Simulation summary

DFT-r2SCAN gives S_Si + H near the Si4O5N2/Si(001) interface (d_int = 2.9 Å (in Si, from interface #1)) (remark: one site in one model; this method missed its lab check) a r(Si-H) at charge +1 of 1.479 Å, a harmonic wavenumber of the Si-H stretching vibration for charge state +1 of 2217 cm-1, a fundamental Si-H stretch frequency (anharmonic), charge state +1 of 2137 cm-1, a harmonic ω(Si-D) at charge state +1 of 1595 cm-1 and an anharmonic Si-D stretching frequency, charge state +1 of 1554 cm-1.
DFT-r2SCAN gives a near-interface O vacancy complexed with 2 H atoms for SiO2 on the polar faces of GaN (a-SiO2/GaN(0001) Ga-face, interface 1, 2.5 Å into the a-SiO2) (remark: one site in one model; the defect moves or rebonds away from this site; this method missed its lab check) a r(Si-H) at charge +2 of 1.475 Å, a harmonic wavenumber of the Si-H stretching vibration for charge state +2 of 2244 cm-1, a fundamental Si-H stretch frequency (anharmonic), charge state +2 of 2176 cm-1, a harmonic ω(Si-D) at charge state +2 of 1614 cm-1 and an anharmonic Si-D stretching frequency, charge state +2 of 1579 cm-1.
DFT-r2SCAN gives a regular Si-Si bond with added H and F near the interface of nitrided SiO2 on Si(001) (d_int = 1.2 Å (in Si, from interface #1)) (remark: one site in one model; this method missed its lab check) a r(Si-H) at charge 0 of 1.517 Å, a harmonic wavenumber of the Si-H stretching vibration for charge state 0 of 1972 cm-1, a fundamental Si-H stretch frequency (anharmonic), charge state 0 of 1889 cm-1, a harmonic ω(Si-D) at charge state 0 of 1419 cm-1 and an anharmonic Si-D stretching frequency, charge state 0 of 1375 cm-1.